Computed values

[r2SCAN+rVV10] Cr on Se's site in free-standing monolayer 2H-WSe2 (remark: a lower bound, as the guest's own compounds aren't counted; not checked against measurements): defect formation energy in the neutral charge state, W-rich limit, bulk bcc Cr as the Cr reservoir = 3.13 eV, defect formation energy in the neutral charge state, Se-rich limit, bulk bcc Cr as the Cr reservoir = 3.94 eV
[HSE] silicon interstitial embedded in the layer of an unsupported 2H-WS2 monolayer (remark: the same atoms are lower as another defect; not checked against measurements): formation energy when neutral (from diamond-structure Si) = 5.17 eV
[HSE] W on Mo's site beside O on S's site in free-standing monolayer 2H-MoS2 (remark: a lower bound, as the guest's own compounds aren't counted; not checked against measurements): ΔEf(q = 0) at the Mo-rich limit, with μ_W set by W(bcc) and μ_O by O2(g) = -2.39 eV, ΔEf(q = 0) at the S-rich limit, with μ_W set by W(bcc) and μ_O by O2(g) = -3.85 eV
[rev-vdW-DF2] substrate-free 1L h-BN with one adsorbed Bi atom (remark: not checked against measurements): neutral defect formation energy relative to bulk Bi = 2.60 eV
[rev-vdW-DF2] substitutional Cl on the S site in freestanding 1T-ZrS2 monolayer (remark: depends on the cell's size; a lower bound, as the guest's own compounds aren't counted; not checked against measurements): E_form of the neutral defect, Zr-rich, Cl reference: Cl2 gas = -2.95 eV, E_form of the neutral defect, S-rich, Cl reference: Cl2 gas = -0.60 eV
[r2SCAN+rVV10] substitutional defect Se_Mo in an unsupported 2H-MoSe2 sheet one monolayer thick (remark: not checked against measurements): formation energy when neutral (from solid Se and bcc Mo) = 5.36 eV, neutral defect formation energy (Mo-rich) = 6.39 eV, neutral defect formation energy (Se-rich) = 3.32 eV
[HSE] substitutional defect Ni_Te in an unsupported 2H-MoTe2 sheet one monolayer thick (remark: a hybrid suits the metal reservoir poorly; not checked against measurements): formation energy when neutral (from fcc Ni and solid Te) = 2.69 eV
[rev-vdW-DF2] Sb on S's site in free-standing monolayer 1T-SnS2 (remark: not checked against measurements): charge-neutral formation energy, solid Sb and α-S references = 2.12 eV
[HSE] P on S's site in free-standing monolayer GeS (puckered) (remark: a lower bound, as the guest's own compounds aren't counted; not checked against measurements): neutral-defect formation energy (germanium-rich, P from black phosphorus) = 1.33 eV, neutral-defect formation energy (sulfur-rich, P from black phosphorus) = 1.77 eV